DFT results

1. (V_O + H) near the interface of GaN(0001) with overlying Al2O3, interface 1 between GaN (Ga face, (0001)) and amorphous Al2O3, 4.8 Å into the Al2O3: r2SCAN (remark: one site in one model; the passivant doesn't stay bonded at the defect; includes a wider rearrangement of the stack; the same calculation in HSE06 missed its lab check) (+3/+1) charge transition level above the VBM of GaN 1.44 eV